First-principles data

* vacuum-separated Hf0.5Zr0.5O2 (010) slab containing 6 cation planes and constructed from the non-centrosymmetric orthorhombic structure (space group Pca2_1), c-axis polarization, alternating hafnium and zirconium planes, H2O uptake of 3 per 27 Å² per side: r²SCAN+rVV10 (remark: not checked against measurements) in-plane surface stress τ in the direction of the 5.06 Å cell vector (positive in tension) -1.35 N/m, transverse surface stress (90° to the 5.06 Å cell axis, tensile > 0) -0.87 N/m, absolute shear surface stress along the 5.06 Å lattice vector 0.17 N/m